Calculated properties

orthorhombic potassium neptunium selenide (KNp2Se6) (Immm) | r²SCAN+rVV10 | interband imaginary permittivity ε″ at 0.5 eV: 6.0 | interband imaginary permittivity ε″ at 0.75 eV: 4.8 | interband imaginary permittivity ε″ at 1 eV: 1.9 | interband imaginary permittivity ε″ at 1.25 eV: 2.4 | interband imaginary permittivity ε″ at 1.5 eV: 2.1 | interband imaginary permittivity ε″ at 2 eV: 1.9
tetragonal intermetallic VRh5Zn2 (I4/mmm) | r2SCAN | interband imaginary permittivity ε″ at 3 eV: 18 | interband imaginary permittivity ε″ at 5 eV: 5.6
MgZnIn2 (R-3m) | r2SCAN | interband imaginary permittivity ε″ at 0.5 eV: 98 | interband imaginary permittivity ε″ at 0.75 eV: 69 | interband imaginary permittivity ε″ at 1 eV: 57 | interband imaginary permittivity ε″ at 1.25 eV: 42 | interband imaginary permittivity ε″ at 1.5 eV: 36 | interband imaginary permittivity ε″ at 2 eV: 28
orthorhombic intermetallic Y5PtGa2 (Pbam) | r2SCAN | interband imaginary permittivity ε″ at 0.5 eV: 51 | interband imaginary permittivity ε″ at 0.75 eV: 41 | interband imaginary permittivity ε″ at 1 eV: 35 | interband imaginary permittivity ε″ at 1.25 eV: 29 | interband imaginary permittivity ε″ at 1.5 eV: 22 | interband imaginary permittivity ε″ at 2 eV: 18
rhombohedral intermetallic CaAg2Au4Sn (R-3m) | r2SCAN | interband imaginary permittivity ε″ at 0.5 eV: 44 | interband imaginary permittivity ε″ at 0.75 eV: 61 | interband imaginary permittivity ε″ at 1 eV: 61 | interband imaginary permittivity ε″ at 1.25 eV: 48 | interband imaginary permittivity ε″ at 1.5 eV: 39 | interband imaginary permittivity ε″ at 2 eV: 21
tetragonal intermetallic BaIn2Al2 (I4/mmm) | r2SCAN | interband imaginary permittivity ε″ at 3 eV: 15 | interband imaginary permittivity ε″ at 5 eV: 4.1
orthorhombic intermetallic ScGa (Cmcm) | r2SCAN | interband imaginary permittivity ε″ at 0.5 eV: 39 | interband imaginary permittivity ε″ at 0.75 eV: 27 | interband imaginary permittivity ε″ at 1 eV: 23 | interband imaginary permittivity ε″ at 1.25 eV: 25 | interband imaginary permittivity ε″ at 1.5 eV: 20 | interband imaginary permittivity ε″ at 2 eV: 15
tetragonal calcium magnesium zinc germanide (Ca2MgZn4Ge3) (P-4m2) | r2SCAN | interband imaginary permittivity ε″ at 3 eV: 21 | interband imaginary permittivity ε″ at 5 eV: 6.3